Within TASK, a Si dangling bond (backed by two O and one Si) with added S near the interface of SiO2 on Si(110) (z = 1.4 Å into amorphous SiO2, with z = 0 at interface 1) (remark: one site in one model; one charge is only metastable; a lower structure may be missing; the passivant also bonds to other atoms; the same calculation in HSE06 missed its lab check) is found to have an ε(+1/-1) − E_VBM, Si of -0.15 eV and an ε(0/-1) − E_VBM, Si of -0.38 eV. Within HSE, an N vacancy with added 2 H near the interface of Si3N4 on Si(001) (0.3 Å into the amorphous Si3N4 from interface 1) (remark: one site in one model; one charge is only metastable; the glass itself may hold the carrier; the passivant doesn't stay bonded at the defect; this method missed its lab check) is found to have an ε(+3/+1) − E_VBM, Si of -0.58 eV. a vacant O site near the interface of the HfO2/SiO2 stack on the (001) face of Si (0.8 Å into a-SiO2 from interface 3, where SiO2 meets HfO2 (second interface), neighbours: 2 Hf, 1 Si) was studied in r²SCAN (remark: one site in one model; a metastable level in HSE06; not converged with the cell's size; the same calculation in HSE06 missed its lab check), where its ε(+2/+1) − E_VBM, Si equals 0.21 eV. a vacant O site near the interface of the Hf0.5Zr0.5O2/SiO2 stack on the (001) face of Si (0.1 Å into amorphous Hf0.5Zr0.5O2 from interface 2 = first SiO2/Hf0.5Zr0.5O2 boundary) was studied in HSE (remark: one site in one model; one charge is only metastable; the glass itself may hold the carrier; the defect moves or rebonds away from this site; includes a wider rearrangement of the stack; this method missed its lab check), where its ε(+1/0) − E_VBM, Si equals 1.15 eV.